monoclinic HgP<sub>2</sub> (Cm) was studied in PET-OMat-S (machine-learned potential), where its lowest q = 0 optical phonon frequency ν<sub>opt</sub> (minus sign if imaginary) equals 17.41 cm^-1.